{"compound": "tetragonal YGaAl2", "space_group": "P4/mmm, #123", "method": "MS-B86bl", "computed band gap [eV]": 0.00}
{"compound": "rhombohedral Cd4Hg3S6Se", "space_group": "R3m, #160", "system": "at 2 GPa", "method": "HSE", "computed band gap [eV]": 0.71}
{"compound": "trigonal AgLi2LaP2", "space_group": "P-3m1, #164", "system": "+3% uniaxial strain along [0001], other dimensions held", "method": "GW (G0W0@r2SCAN)", "computed band gap [eV]": 0.66}
{"compound": "MgCd3Sn2O8", "space_group": "R-3m", "method": "HSE", "computed band gap [eV]": 2.07}
{"compound": "triclinic In5GaAl2O12", "space_group": "P1, #1", "system": "+3% biaxial strain in the (100) plane", "method": "HSE", "computed band gap [eV]": 3.12}
{"compound": "tetragonal ordered MgS0.8Te0.2", "space_group": "I-4m2, #119", "method": "r²SCAN", "computed band gap [eV]": 2.25}
{"compound": "InAuO2", "space_group": "P63/mmc", "method": "N12", "remark": "doubtful: the gap is so narrow that the bands may be crossed or inverted", "computed band gap [eV]": 0.10}
{"compound": "In2O3", "space_group": "C2/m", "system": "+1.5% uniaxial strain along [100]", "method": "optB86b-vdW", "computed band gap [eV]": 0.63, "observed": "unstrained In2O3 (cubic bixbyite, Ia-3): optical gap 3.75 eV"}